DFT results

SevenNet-l3i5 (machine-learned potential) predicts that a neutral Al-on-P antisite defect in ordered AlP0.25As0.75 (Pmm2) (32-atom supercell at -2.4% equibiaxial strain parallel to (001), pure elements as reservoirs) has a defect formation energy of 3.40 eV.
MACE-MPA-0 (machine-learned potential) gives substitutional Nb on the Ta site in a sheet of S4 Ta1 W1 (substitution level 1/6) an energy of substitution of -0.01 eV.
r2SCAN meta-GGA predicts that In1 O3 Sc1 (Pna2_1) has a formation enthalpy of -2.82 eV atom⁻¹.
PBE+D3(BJ) gives a neutral Se vacancy (site 2 of 3) in Sb2SeTe2 (P1) (30-atom cell, from the pure elements) a defect formation energy of 1.58 eV.
DFT (PBE) predicts that the (11-20) face of C3 Ge5 Si2 (R3m) (film thickness 6.9 Å) has a calculated direct band gap of 0.267 eV.
r2SCAN meta-GGA gives the (110) surface of CsKF2 (P4/mmm) (5.7 Å film) a VBM depth below vacuum of 5.45 eV.
PET-OMat-S (machine-learned potential) gives the (100) face of orthorhombic PtSi (Pnma) (film thickness 8.4 Å) a specific surface energy of 1.32 J/m².
r2SCAN meta-GGA predicts that substitutional Ta on the Nb site in a sheet of Nb1 S2 Te2 W1 (16.7% Ta-doped) has a distance between the outermost atomic planes of 3.369 Å, an avg. dopant–NN distance (6 neighbors) of 2.620 Å and a relative change in area per atom of -0.136 %.